DFT results

Q: What does DFT-r2SCAN give for Ba3Ti3O6(BO3)2 (P-62m)?
A: The E$_f$ is -3.21 eV per atom.

Task: estimate the DFT-r2SCAN result for the hafnium oxide Hf$_5$O$_2$ (C2/c).
Answer: E$_f$ -1.64 eV per atom

Q: What does DFT-r2SCAN give for the lanthanum scandium hafnium nitride LaSc$_{19}$Hf$_4$N$_{24}$ (I4/mmm)?
A: The E$_f$ is -2.12 eV per atom.

Task: estimate the DFT-r2SCAN result for the cesium lead tungsten oxide Cs$_2$PbW$_3$O$_{12}$ (P4$_3$32).
Answer: E$_f$ -2.15 eV per atom

Q: What does DFT-r2SCAN give for LaCuZn intermetallic (Pnma)?
A: The E$_f$ is -0.29 eV per atom.

Task: estimate the r2SCAN+rVV10 result for GaZn$_2$SbN$_4$ (P$\bar{3}$m1).
Answer: E$_f$ 0.00 eV per atom

Q: What does DFT-r2SCAN give for the cadmium aluminum oxide Cd$_4$Al$_6$O$_{13}$ (Iba2)?
A: The E$_f$ is -2.46 eV per atom.

Q: What does r2SCAN+U give for the nickel manganese titanium oxide NiMn$_2$TiO$_6$ (R$\bar{3}$)?
A: The E$_f$ is -2.23 eV per atom.

Q: What does DFT-r2SCAN give for Ca7Bi2SiO6 (Ccce)?
A: The E$_f$ is -2.54 eV per atom.

Task: estimate the DFT-r2SCAN result for the hafnium gallium tin boride Hf$_2$GaSnB$_2$ (Imm2).
Answer: E$_f$ -0.67 eV per atom

Task: estimate the DFT-r2SCAN result for Ba$_{31}$O$_{31}$HBr (P1).
Answer: E$_f$ -2.70 eV per atom

Q: What does r2SCAN+rVV10 give for monoclinic S₃₅TaTcW₁₇ (No. 8)?
A: The E$_f$ is -0.85 eV per atom.

Task: estimate the DFT-r2SCAN result for Hf3CN (R3m).
Answer: E$_f$ -1.26 eV per atom

Task: estimate the revTPSS result for TiCrIn$_5$ intermetallic (Cmmm).
Answer: E$_f$ -0.01 eV per atom

Task: estimate the DFT-r2SCAN result for W$_3$Co$_2$PbBa$_6$O$_{18}$ (P$\bar{3}$m1).
Answer: E$_f$ -2.58 eV per atom

Q: What does DFT-r2SCAN give for the barium vanadium oxide Ba$_3$V$_4$O$_{13}$ (C2/c)?
A: The E$_f$ is -2.96 eV per atom.